DFT results

monoclinic ZrO2 (space group P21/c), C on O's site next to Sc on Zr's site, charge +1, spin 1, on the O site with 3 Zr at a mean 2.09 Å, about C1 symmetry, nucleus: Zr with 6 O at 2.04 to 2.33 Å and 1 C at 2.46 Å, 2.46 Å from the atom with the most spin by DD-PBE0 on HSE06 geometries (remark: the sign means little, as η is near 1) -> quadrupole interaction constant eQV_zz/h for zirconium-91 -38.2 MHz
ordered Hf0.5Zr0.5O2 (space group #7), defect pair of an O vacancy and a Sr atom occupying a Hf lattice site, polar orthorhombic phase, Hf and Zr in alternate (001) planes, charge -1, spin 1/2, on the O site with 2 Hf and 1 Zr at a mean 2.11 Å, about C1 symmetry, nucleus: Zr with 6 O at 2.03 to 2.24 Å, with the most spin by PBEsol on HSE06 geometries -> quadrupole interaction constant eQV_zz/h for zirconium-91 -51.9 MHz, spin-up minus spin-down electron count in the atom's Voronoi cell 0.298 electrons